Calculations on TaNiGeSi in Pm with GGA-PBE yield a DOS within ~0.2 eV of E$_F$ of 0.452 states/eV per atom.
With GGA-PBEsol, we obtain for β-Bi$_2$Pd a DOS within ~0.2 eV of E$_F$ of 0.412 states/eV per atom and an avg. Fermi velocity v$_F$ of 8.641 10⁵ m/s.